PBEsol ΔSCF on r²SCAN+rVV10 geometries gives a surface Mo atom (bonded to H and 10 Mo, and to C of the adsorbate; level with the adsorbate-free surface's top heavy atom; one of 2 alike) beside the adsorbed product of the step NMe2* → MeN=CH2* + H* (earlier: NMe2 is adsorbed alone) on Mo(110) (clean surface) (coverage = 0.89/nm2) (remark: its lab check passed, but had no case like this; the product may have lower forms) a Mo 3d5/2 core-level binding energy relative to EF (calibrated against one experimental peak) of 227.72 eV and a Mo 3d5/2 relative binding energy (substrate line set to zero) of -0.18 eV.